Computed values

According to LAK on r²SCAN geometries, an O atom (bonded to 1 In and 2 Ga; 3.07 Å from the defect) at interstitial H (charge -1; as a hydroxyl; nearest metals In at 2.7 Å, In at 2.7 Å, In at 2.7 Å, Ga at 2.8 Å and In at 3.2 Å) in amorphous In-Ga mixed oxide with a molar In-to-Ga ratio of 3:1 (remark: such values missed their lab check; a learned potential made the glass; metals trap two of the electrons, and in HSE06 such forms are almost never as stable as charge +1; includes a lasting rearrangement of the glass) has a quadrupole coupling C_Q of ¹⁷O of 4.62 MHz. At the RPBE//rev-vdW-DF2 level, the reaction SiI3CH3* → SiI2CH3* + I* on Si-terminated ZrSi2(021) (axes c < a < b) (remark: the top lies below the separated reactants or products) shows an energy of the transition state relative to the gas-phase reactant of 0.58 eV. According to a collision-limit estimate on r²SCAN-D4//PBE0-D3(BJ), the gas-phase reaction In(iBu)3 → In(iBu)2 + iBu (remark: not checked against measurements) has a log10 of an upper bound on the high-pressure rate constant in s⁻¹ (200 °C) of -3.6, a log10 of an upper bound on the high-pressure rate constant in s⁻¹ (300 °C) of 0.7 and a log10 of an upper bound on the high-pressure rate constant in s⁻¹ (400 °C) of 3.7. According to r²SCAN+rVV10, a freestanding (100)-oriented brookite (Pbca) TiO2 film 6 cation layers thick (9.2 × 5.4 × 5.1 Å cell setting, surface peroxide formed by adding 1 O per face per 28 Å² cell) (remark: not checked against measurements; these methods wrongly put other TiO2 phases below rutile) has an energy relative to the bulk rutile (P42/mnm) phase and free O2 at 0 K of 447.4 meV per cation and an energy of the crystal that it was cut from relative to the bulk rutile (P42/mnm) phase of -15.8 meV per cation. According to HSE06 ΔSCF on r²SCAN+rVV10 geometries, a surface N atom (bonded to 2 Si, and to Al of the adsorbate; 0.4 Å below the adsorbate-free surface's top heavy atom; one of 3 alike) beside reacted AlMe3 (split into Al (on N) and 3 × CH3 (on Si)) on bare β-Si3N4(0001) (coverage 0.67 per nm²) (remark: its lab check passed, but had no case like this; the surface is metastable, as it has a lower form; other products may be lower) has a core-level N 1s binding energy (from the vacuum level of the adsorbate-free surface, calibrated to one measured line) of 402.57 eV and a core-level N 1s binding-energy shift (relative to the substrate's own line) of -0.09 eV. According to rev-vdW-DF2, the reaction Ru(acac)* → Ru(CH3C(O)CC(CH3)O)* + H* on Ru/Si-terminated CsCl-type RuSi(110) (acac: acetylacetonate) (remark: this method missed its lab check; the barrier may be too low, as DFT didn't follow the whole path) has an activation barrier from the adsorbed reactant of 0.99 eV. According to rev-vdW-DF2 on r²SCAN+rVV10 geometries, isolated yttrium atom on a free-standing hexagonal BN monolayer with a quadruple vacancy, formed by removing one N atom and the three atoms bonded to it (remark: not checked against measurements; leaving the opening costs more) has a barrier to pass through the sheet from where it lands of 0.00 eV. According to scalar-relativistic r²SCAN, an isolated pair of neutral S and Te atoms (lowest electronic state found, relative to the separate atoms) (remark: not checked against measurements) has an interaction energy (0.25 Å apart) of 8734.6 eV, an interaction energy (0.3 Å apart) of 5834.1 eV, an interaction energy (0.35 Å apart) of 3985.8 eV, an interaction energy (0.45 Å apart) of 2029.9 eV, an interaction energy (0.5 Å apart) of 1517.4 eV and an interaction energy (0.6 Å apart) of 903.8 eV. According to r²SCAN+rVV10//rev-vdW-DF2, the reaction MeCpH* → (MeCp)* + H* on Si-terminated PtSi(011) (axes b < a < c) (MeCpH: 1-methylcyclopentadiene) (remark: not checked against measurements) has a reaction energy (each species adsorbed separately) of 0.08 eV. At the r²SCAN level, chlorine trapped by the tantalum vacancy in NTa (P-62m) (lowest-energy Ta site, Cl coordinated by 1 Ta and 6 N) shows a shortest Cl-Ta distance of 2.28 Å, a shortest Cl-N distance of 2.42 Å and a distance of Cl from the nearest ideal Ta site (a vacated one) of 0.80 Å. According to r²SCAN-D4//ωB97X-D3(BJ), the gas-phase dissociative ionization e⁻ + SiCl3(NH3) → SiCl3 + NH3⁺ + 2 e⁻ (remark: not checked against measurements) has a thermochemical threshold energy at 0 K of 10.28 eV. According to harmonic transition-state theory on r²SCAN+rVV10//rev-vdW-DF2, the reaction Cu(CF3C(O)CC(CF3)O)* → Cu* + CF3C(O)CC(CF3)O* on Al-terminated θ-CuAl2(001) (remark: the same calculation in rev-vdW-DF2 missed its lab check on barriers) has a log10 of the forward rate constant in s⁻¹ (200 °C) of 7.1, a log10 of the forward rate constant in s⁻¹ (300 °C) of 8.1 and a log10 of the forward rate constant in s⁻¹ (400 °C) of 8.7. According to rev-vdW-DF2, the decomposition of adsorbed SiClN(C(CH3)(NCH3))(CH3) to adsorbed SiN(C(CH3)(NCH3))(CH3) and adsorbed Cl over the Ni/Si-terminated (111) surface of NiSi (remark: not checked against measurements) has a reaction energy (each species adsorbed separately) of -0.86 eV. At the rev-vdW-DF2//r²SCAN+rVV10 level, the etch step *Ni + *Cl → NiCl(g) (the Ni is an adatom, and takes Cl from the terrace) on (110) NiAl with 1.1 Cl nm⁻² on its terrace (in-plane supercell area: 0.92 nm2) (remark: not checked against measurements; another form of the site takes a further ligand with no barrier; the open-shell product is less sure) shows an overall barrier (largest rise from any state to a later one, desorption included) of 3.64 eV. At the PBE0-D3(BJ)//ωB97X-D3(BJ) level, the gas-phase dissociative ionization e⁻ + SiBr(NMe2)3 → SiBr(NMe2)2 + NMe2⁺ + 2 e⁻ (remark: not checked against measurements; a ground state's spin is unsure; the ion is taken intact, though it has a lower isomer) shows a thermochemical threshold energy at 0 K of 12.62 eV. According to PBEsol + non-self-consistent spin-orbit coupling on rescaled r²SCAN geometries, a substrate-free layer, 0.65 nm thick, parallel to the (11-20) plane of Pd2Si (P-62m) (10-atomic-layer slab with inequivalent surfaces, Pd termination on top, cleaved 0.44 Å above the next Pd layer, current in the [1-100] direction at 300 K) (remark: not checked against measurements) has a ballistic conductance per width (Fermi level shifted by -0.2 eV) of 4.00 G₀/nm, a ballistic conductance per width (Fermi level shifted by -0.1 eV) of 3.97 G₀/nm, a ballistic conductance per width (Fermi level shifted by +0.1 eV) of 3.01 G₀/nm and a ballistic conductance per width (Fermi level shifted by +0.2 eV) of 2.61 G₀/nm. According to RPBE//rev-vdW-DF2, the reaction CH2NH2* → CHNH2* + H* on Mo(110) has an activation barrier from the adsorbed reactant of 0.65 eV. According to optB88-vdW//rev-vdW-DF2, SiF2I surface species on an MoSi2(112) slab (tetragonal, Si-terminated) (remark: the same calculation in rev-vdW-DF2 missed its lab check; some starts fell apart, so it may be short-lived) has a formation energy (against HF(g), SiH4(g), HI(g) and H2(g)) of -4.36 eV. At the r²SCAN level, the 24 Ga atoms in InGaZnO4 in the amorphous state (defect-free quenched configuration #7) (remark: not checked against measurements; a learned potential made the glass) shows a mean initial-state Ga 1s binding-energy shift (of the 15 bonded to 4 O, relative to the mean of all) of -0.02 eV and a mean initial-state Ga 1s binding-energy shift (of the 8 bonded to 5 O, relative to the mean of all) of 0.04 eV. At the ωB97M-V without VV10//ωB97X-D3(BJ) level, gaseous Si(nPr)(OMe) (name: methoxo(propyl)silicon) (remark: not checked against measurements) shows a mean static electronic polarizability of 13.1 Å³. According to LAK on r²SCAN geometries, an O atom (bonded to 2 In and 2 Zn at 2.07 to 2.15 Å) in amorphous In-Zn mixed oxide with a molar In-to-Zn ratio of 1:3 (defect-free quenched configuration #2) (remark: such values missed their lab check; a learned potential made the glass) has a quadrupole coupling C_Q of ¹⁷O of 3.41 MHz. At the harmonic transition-state theory on optB88-vdW//rev-vdW-DF2 level, TiNI2* dissociation to TiNI* + I* on the TiN(100) surface exposing both N and Ti (remark: the same calculation in rev-vdW-DF2 missed its lab check on barriers; the saddle has no imaginary mode on a rigid slab) shows a log10 of the forward rate constant in s⁻¹ (200 °C) of -1.2, a log10 of the forward rate constant in s⁻¹ (300 °C) of 1.2, a log10 of the forward rate constant in s⁻¹ (400 °C) of 2.9 and a log10 of the backward rate constant in s⁻¹ (300 °C, per site at unit coverages) of 9.1. At the harmonic transition-state theory on optB88-vdW//rev-vdW-DF2 level, the reaction Mo(NH2)I3* → Mo(NH2)I2* + I* on Mo/N-terminated β-Mo2N(001) (remark: the same calculation in rev-vdW-DF2 missed its lab check on barriers; the program warned about an electronic state; further bonds break past the saddle) shows a log10 of the backward rate constant in s⁻¹ (300 °C, per site at unit coverages) of 6.8. At the scalar-relativistic ωB97M-V level, an isolated pair of neutral Cl and Ga atoms (lowest electronic state found, relative to the separate atoms) (remark: not checked against measurements) shows an interaction energy (1.8 Å apart) of -3.035 eV and an interaction energy (2 Å apart) of -4.510 eV.